Calculated properties

1. RbAgCl2 [#123]: DFT (PBEsol) (remark: doubtful: the cell and its end members may not have kept one structure) energy of mixing from RbCl and AgCl in the Fm-3m structure 166.4 meV/atom